Calculated properties

[DD-RSH-CAM] ScAl7N8 (space group Cm, monoclinic), B(N), alloy with ordered site occupancy, 2a crystallographic site with 4 adjacent aluminum atoms, 1.94 Å away on average: distance from the B atom to its nearest neighbour, N (charge +6) = 1.45 Å, displacement of the B atom from the lattice site (charge +6) = 2.31 Å, distance from the B atom to its nearest neighbour, N (charge +5) = 1.46 Å, displacement of the B atom from the lattice site (charge +5) = 2.28 Å, displacement of the B atom from the lattice site (charge +4) = 2.23 Å